{"compound": "Ta6CN2", "space_group": "P312", "method": "DFT (LDA)", "DOS within ~0.2 eV of EF [states/eV per atom]": 0.284}
{"compound": "KH3N3C3O3Cl", "space_group": "R3m", "method": "DFT-HSE06", "calculated lowest direct bandgap [eV]": 6.260}
{"compound": "BaB2HfO6", "space_group": "R-3", "system": "+2% uniaxial strain along [11-20]", "method": "M05-2X", "calculated lowest direct bandgap [eV]": 9.801}
{"compound": "Ge1 Li1 Os1 V1", "space_group": "F-43m", "method": "DFT-r2SCAN", "enthalpy of formation [eV atom⁻¹]": -0.40}
{"compound": "Ir1 Mo1", "space_group": "P4/mmm", "method": "DFT (LDA)", "DOS within ~0.2 eV of EF [states/eV per atom]": 0.520, "⟨vF⟩ [10⁵ m/s]": 7.361, "direction-averaged ωp [eV]": 7.713, "intraband plasma frequency ωp (E ∥ ab) [eV]": 7.950, "intraband plasma energy for polarisation parallel to the c axis [eV]": 7.215, "direction-averaged ρλ [10⁻¹⁶ Ω m²]": 7.209}
{"compound": "Ge2 Si2 Sn1", "space_group": "Cm", "system": "external pressure of 1 GPa", "method": "AK13", "calculated band gap [eV]": 1.01}
{"compound": "Be1 Bi1 O3", "space_group": "R3", "method": "DFT-r2SCAN", "calculated lowest direct bandgap [eV]": 1.539}
{"compound": "Ag1 Cu5", "space_group": "P-62m", "method": "DFT-r2SCAN", "e-ph resistivity at 300 K (I ∥ ab) [μΩ·cm]": 2.952, "300 K lattice-scattering resistivity along c [μΩ·cm]": 2.799, "total EPC strength λ": 0.189, "electronic MFP λe (T = 300 K) [nm]": 27.30}
{"compound": "ZrNiAgAl", "space_group": "P-3m1", "method": "EAM (force field)", "remark": "without LO-TO splitting", "highest-frequency Γ mode without LO–TO splitting [1/cm]": 284}
{"compound": "Ca1 Mg5 Sb4", "space_group": "P-3m1", "method": "DFT-PBEsol", "softest optical mode frequency at q = 0 (negative if unstable) [1/cm]": 45.95}
{"compound": "Ca1 S4 Sr1", "space_group": "P2/c", "method": "HSEsol", "softest optical mode frequency at q = 0 (negative if unstable) [1/cm]": 56.44}
{"compound": "Cs2AgIrCl6", "space_group": "Fm-3m", "method": "HSE12", "calculated band gap [eV]": 2.70}